1. Nd<sub>2</sub>VCrO<sub>6</sub> (space group No. 123), P = 4 GPa: PBE lattice constant a 3.837 Å, lattice constant c 7.704 Å, density 7.135 g/cm³, mean distance to the nearest neighbour 2.073 Å, shortest distance from Nd to its first shell of neighbours 2.684 Å, longest distance from Nd to its first shell of neighbours 2.754 Å
2. ordered W<sub>0.5</sub>Mo<sub>0.5</sub>O<sub>3</sub> (space group No. 38): PBEsol lattice constant a 7.422 Å, lattice constant b 5.481 Å, lattice constant c 5.504 Å, density 5.574 g/cm³